DFT results

optB86b-vdW on r2SCAN geometries predicts that titanium impurity atoms dissolved in osmium (space group No. 194) (remark: the same calculation in r2SCAN missed its lab check on differences between solutes) has an equilibrium Ea for diffusion via vacancies, from the ground-state site of 6.32 eV.
r2SCAN+rVV10 gives the reaction Si-N + H2S → Si-SH + H-N of one molecule with one Si-N bond in amorphous Si2N2O (at one 1.72 Å bond picked for a low transition state, with the attacked Si bonded to 1 O and 3 N, and the leaving N to 3 Si at angles of 87° and 122° to the bond) (remark: this method missed its lab check on reaction energies; a learned potential made the glass; the attacked bond doesn't fully break) a reaction Gibbs energy at 25 °C and 1 bar partial pressure of each gas of 1.42 eV, a reaction Gibbs energy at 400 °C and 1 bar partial pressure of each gas of 2.07 eV and a reaction Gibbs energy at 900 °C and 1 bar partial pressure of each gas of 2.90 eV.